* BaLi2GeO4 (I-42m): rigid-ion Morse (force field) bulk modulus B 76 GPa
* BaSrZn2O2S2 (P3m1): DFT (PBEsol) bulk modulus B 65 GPa
* Mg2SrN2 (P-3m1): r2SCAN meta-GGA bulk modulus B 103 GPa
* Mg2CaI6 (C2/m): rVV10 bulk modulus B 18 GPa